## 18H-silicon carbide (P3m1)
r²SCAN results
remark: signs depend on the cell's orientation
piezoelectric coefficient d15: 0.1 pC/N
piezoelectric coefficient d22: 0.0 pC/N
piezoelectric coefficient d31: -0.1 pC/N
piezoelectric coefficient d33: 0.2 pC/N